DFT results

- gaseous OsO⁺, sextet, cation of: osmium monoxide: B2GP-PLYP-D3(BJ)//ωB97X-D3(BJ) (remark: a ground state's spin is unsure) Eel(quartet) − Eel(sextet) 0.34 eV
- hexagonal gallium nitride, K_{Ga} defect, total magnetization (μB): 1 for q = +1, 2 for q = 0: HISS (remark: the spin is unsure; may be a broken-symmetry spin state; such values missed their lab check) relaxation energy in charge state +1, from the equilibrium geometry of charge state 0 0.72 eV, electron–phonon coupling strength (Huang–Rhys factor) in charge state +1, from the geometry of charge state 0 19, accepting-mode phonon energy ħΩ for charge state +1, along the +1/0 configuration coordinate 33 meV, relaxation energy in charge state 0, from the equilibrium geometry of charge state +1 0.75 eV, electron–phonon coupling strength (Huang–Rhys factor) in charge state 0, from the geometry of charge state +1 18, accepting-mode phonon energy ħΩ for charge state 0, along the +1/0 configuration coordinate 36 meV
- amorphous 5:1:3 indium-gallium-zinc oxide, O atom (bonded to 3 In and 1 Zn at 1.99 to 2.28 Å) (the higher in coupling of 2 such), non-defective cell, melt-quench realization 3: LAK on r2SCAN geometries (remark: such values missed their lab check; a learned potential made the glass) C_Q(¹⁷O) 2.29 MHz
- non-crystalline InGaZnO4 carrying 6.9 OH per nm² of surface, N atom (bonded to 2 C and Hf; accepting an H bond from O; one of 2 alike) of intact adsorbed Hf(NMe2)4, 0.86 nm⁻² coverage: PBEsol ΔSCF on r2SCAN+rVV10 geometries (remark: its lab check passed, but had no case like this; one small patch, and a learned potential made the glass; the surface is metastable, as it has a lower form) N 1s binding energy (referenced to the vacuum level of the adsorbate-free surface, calibrated to one measured line) 402.65 eV
- tetragonal HfO2:Ti (P42/nmc, Ti at 6.25% of cations), -1% biaxial strain relative to the polar phase's (111) plane, lowest-energy orientation for this phase, one Hf30Ti2O64 SQS cell: r2SCAN+rVV10 (remark: the tetragonal cell is distorted, and is tetragonal only on average) average dynamical charge of Ti, Born (transverse) 5.06 e, average dynamical charge of Hf, Born (transverse) 5.24 e, average dynamical charge of O, Born (transverse) -2.61 e
- the aqueous cleavage of the Si-C bond of SiF3-CH3 (a cluster model of a low-k organosilicate) by water, 3 further explicit waters, in pure water, associative path: r2SCAN-D4/SMD//B3LYP-D4 (remark: this method missed its lab check) Gibbs free energy of the reactant complex relative to the separated reactants at 25 °C 20.6 kJ mol⁻¹, free energy of the Si–O bond-forming transition state TS1 relative to the isolated reactants at 25 °C 32.1 kJ mol⁻¹, ΔG of the adduct intermediate with respect to the separate reactants at 25 °C 28.5 kJ mol⁻¹, relative Gibbs energy of TS2 at 25 °C (Si-C cleavage and 2 H transfers, separated reactants = 0) 134.0 kJ mol⁻¹, G(product complex) − G(separated reactants) at 25 °C -66.1 kJ mol⁻¹
- interstitial N in the Cu(111) subsurface, 2.0 nitrogen atoms per nm², in the most stable of the sites lying up to 2.15 Å under the surface: rev-vdW-DF2 (remark: this method missed its lab check on pure metals) incorporation energy of N with μ_N = E(NH3) − 3/2 E(H2) (gas-phase molecules, negative when exothermic) 2.48 eV, energy referenced to nitrogen adsorbed on the surface 0.28 eV
- reaction Ta((CH3)3CN)(N(CH3)2)3(g) + 2 SiH2I2(g) → TaSi2(s) + CH3C(CH2)CH3(g) + 2 CH3NCH2(g) + 2 HCN(g) + 7/2 H2(g) + 4 HI(g): CCSD(T) with measured sublimation enthalpies and rev-vdW-DF2's formation energy of the solid ΔH_rxn(298 K) 7.53 eV
- one added water molecule (whole or as two hydroxyls) in amorphous In-Zn oxide (In:Zn = 1:1), mean over sites next to voids: HSE06 (remark: a learned potential made the glass; not checked against measurements, and a related check on crystals missed) energy change on splitting the molecule into two hydroxyl groups -0.66 eV
- rupture of the Si–N bond of Si(NHSiH3)2F-NHSiH3 (a model cluster for silicon nitride) by a water molecule with the aid of the F⁻ anion in aqueous solution, 3 added explicit waters, c(etchant) = 1 mol/L, along the associative path: ωB97M-V/SMD//B3LYP-D4 (remark: this method missed its lab check; in ωB97M-V/SMD it lies below a neighboring minimum, so is no barrier from that side) ΔG(separated reactants → Si-N cleavage TS3) at 25 °C 16.3 kJ mol⁻¹
- the reactant complex of the gas-phase abstraction Ru(cymene)(tmm) + H → Ru(cyclo[C(CH(CH3)2)CHCHC(CH2)CHCH])(tmm) + H2, doublet; cymene: p-cymene, tmm: trimethylenemethane: ωB97M-V//ωB97X-D3(BJ) (remark: not checked against measurements) enthalpy relative to the separated reactants at 298 K 0.6 kJ mol⁻¹
- a regular O atom near the interface of amorphous HfO2 on amorphous In2O3, 4.2 Å into the amorphous In2O3 from interface 2, total charge +1, reaction: O-H → H on another O, sought towards the channel's middle: HISS + transition-state theory with a kT/h prefactor (remark: one path at one site in one model; an end point may not be fully relaxed; may include a change elsewhere in the stack; not checked against measurements) log10 kr (s⁻¹, ZPE-corrected, T = 125 °C) 8.7, log10 kr (s⁻¹, ZPE-corrected, T = 400 °C) 10.7
- gaseous RuClBr2, name: dibromochlororuthenium: ωB97X-D3(BJ) net atomic charge of ruthenium in the Hirshfeld scheme 0.43 e, net atomic charge of chlorine in the Hirshfeld scheme -0.19 e, minimum Hirshfeld atomic charge q(Br) -0.16 e, most positive stockholder (Hirshfeld) charge of any Br atom -0.08 e, Ru Hirshfeld spin population 2.33, Cl Hirshfeld spin population 0.23
- surface-bound Al(2,4-pentanedionate)I2 on IrAl (110), Al/Ir-terminated, acac: acetylacetonate: detailed balance with unit sticking on optB88-vdW//rev-vdW-DF2 (remark: the same calculation in rev-vdW-DF2 missed its lab check on binding energies; some starts fell apart, so it may be short-lived) base-10 logarithm of the desorption rate constant in s⁻¹ at 200 °C -3.7, base-10 logarithm of the desorption rate constant in s⁻¹ at 300 °C 0.5, base-10 logarithm of the desorption rate constant in s⁻¹ at 400 °C 3.5
- elementary step CH3NC(CH3)NCH* → CH3NC(CH3)NC* + H* at the Al/Ni-terminated (110) surface of NiAl: r2SCAN+rVV10//rev-vdW-DF2 (remark: not checked against measurements) ΔrE for separately adsorbed species 0.25 eV
- gas-phase reaction SbH2(NMe2) → SbH + HNMe2: transition-state theory on PBE0-D3(BJ) (remark: not checked against measurements; the products need a change of spin) log10(k∞/s⁻¹) at 200 °C -4.5, log10(k∞/s⁻¹) at 300 °C -1.4, log10(k∞/s⁻¹) at 400 °C 0.8
- amorphous indium gallium oxide with an atomic In:Ga ratio of 1:1, O atom (neighbours Ga at 1.84 Å (which has 4 O), In at 2.02 Å (4 O), In at 2.25 Å (5 O)), non-defective cell, melt-quench realization 4, spectrum broadened by 1 eV, photon energies calibrated using the experimental ZnO peak: r2SCAN with a full core hole (remark: such values missed their lab check; a learned potential made the glass) X-ray absorption onset E_onset at the O K edge (0.25 Mb criterion) 531.43 eV, O K-edge XAS centroid (528–548 eV) 538.70 eV, position of the 1st of 4 absorption peaks at the O K edge 532.7 eV, O K-edge absorption peak energy (2nd of 4 peaks) 535.8 eV, oxygen K-edge NEXAFS peak position (3rd peak out of 4) 540.7 eV, O K-edge XANES peak energy (peak 4 of 4) 547.3 eV
- bare, unpassivated (100) TiN, Mo atom (bonded to 2 O and 2 Cl, and to N of the surface) of intact adsorbed MoO2Cl2, 0.86 nm⁻² coverage: r2SCAN on r2SCAN+rVV10 geometries ground-state Bader charge of Mo 1.80 e, final-state Bader charge of Mo, including the core-hole charge 1.40 e, screening electrons gained by the adsorbate with the core hole (Bader count, which overstates charge transfer) 1.20
- Al2O3 with an amorphous structure, reaction Al-O + HBr → Al-Br + H-O of one molecule with one Al-O bond, for one representative 1.74 Å Al–O bond, attacked Al coordinated by 4 O, leaving O by 3 Al, at 114° and 116° to the breaking bond: PBE0-D3(BJ) on r2SCAN+rVV10 geometries (remark: a learned potential made the glass; the attacked bond doesn't fully break) theoretical HOMO–LUMO gap of the product cell at Γ 5.66 eV
- MoOCl4 on p(2×2)-O/Ru(0001), 0.25 ML O in hcp hollows, coverage 0.99 per nm², reacted: split into MoOCl3 (on O and Ru) and Cl (on Ru), 1 Mo-Cl bond opened: r2SCAN+rVV10 (remark: not checked against measurements; other products may be lower) energy change on reactive adsorption of the gas-phase molecule (negative if exothermic) -4.28 eV
- NaCl-type lanthanum monosulfide, r2SCAN-relaxed structure: r2SCAN + Boltzmann transport with a constant mean free path (remark: this method missed its lab check; without dispersion, so weakly bound layers or chains may lie too far apart) ordinary RH (295 K, B → 0) -2.69 ×10⁻¹⁰ m³/C
- one Cr atom on free-standing monolayer h-BN with a four-atom hole (one N and its three neighbours) whose 6 rim atoms each carry one H, where it lands, in a periodic sheet of 74 atoms: HSE06+rVV10 on r2SCAN+rVV10 geometries highest occupied level relative to vacuum on the atom side -4.44 eV, lowest unoccupied molecular orbital (LUMO) energy with respect to the vacuum on the atom's side of the sheet -1.99 eV
- amorphous indium zinc oxide with an atomic In:Zn ratio of 1:5, In atom (with a share of the trapped electrons; neighbours O at 2.19, 2.20, 2.23 and 2.28 Å; nearest metal Zn at 2.91 Å; 1.93 Å from the defect) at an O vacancy (charge 0; the missing O was bonded to 3 In; nearest metals In at 1.8 Å, In at 1.9 Å, In at 2.3 Å, Zn at 3.1 Å and Zn at 3.2 Å): r2SCAN (remark: a learned potential made the glass) ns(defect) − ns(no defect) within the same atom's sphere 0.07
- the reaction (CH3)3CNH2* → (CH3)3CNH* + H* on Mo/N-terminated β-Mo2N(001): RPBE//rev-vdW-DF2 (remark: not checked against measurements) ΔrE for separately adsorbed species 0.17 eV
- silicon-I, Zn_{Si}–N_{Si} pair, charge -1, atom: Si with 3 Si at 2.32 to 2.36 Å and 1 Zn at 2.34 Å, 2.3 Å from the defect: PBEsol ΔSCF on r2SCAN geometries (remark: such values missed their lab check; one k-point can split like atoms by about 0.3 eV; the frozen core may make Si's shifts 10 to 20% too large) Si 2p XPS chemical shift relative to the defect-free host -0.87 eV
- gas-phase reaction TiH4 + H2O → TiH3(OH) + H2: ωB97M-V//PBE0-D3(BJ) (remark: not checked against measurements) molar enthalpy of reaction, Δ_rH_m, at 298 K -193.3 kJ mol⁻¹, Gibbs free energy change of the reaction at 298 K and 1 bar -194 kJ mol⁻¹, Gibbs free energy change of the reaction at 500 K and 1 bar -194 kJ mol⁻¹, Gibbs free energy change of the reaction at 700 K and 1 bar -194 kJ mol⁻¹
- the gas-phase dissociative electron attachment e⁻ + SiMe3(CH2Ph) → SiMe2(CH2Ph)⁻ + CH3: ωB97M-V//ωB97X-D3(BJ) (remark: not checked against measurements) thermochemical threshold at 0 K 2.82 eV
- gaseous GeCl3(NH2), name: aminotrichlorogermane: ωB97M-V//ωB97X-D3(BJ) cation relaxation energy (E_relaxed − E_neutral geometry) -0.87 eV
- sphalerite-structure AlN:(Mg,Si) with 12.5 at.% Mg and 12.5 at.% Si relative to all cations, zero stress, one Al36Mg6Si6N48 special quasirandom structure (SQS): LDA (remark: not checked against measurements) relative energy with respect to the wurtzite phase 6.4 meV per formula unit
- gaseous FeH2(CO)2⁺, rearranged, cation of: dicarbonyldihydridoiron: ωB97M-V//ωB97X-D3(BJ) spin multiplicity of the lowest electronic state 4
- isolated Mo adatom on W(211): r2SCAN+rVV10 (remark: this method missed its lab check on metal adatoms; the program warned about an electronic state; the slab's magnetism may be an artefact) adsorption energy referenced to the isolated gas-phase atom (negative if bound) -5.563 eV
- zinc-blende gallium phosphide, Ta_{Ga} defect: HSE06 (remark: spin-orbit coupling matters here, and is left out; less sure for a partly filled d or f shell; a charge may not be stable) (+/2+) double donor level above the valence band 0.27 eV, (+/2+) double donor level below the conduction band 1.99 eV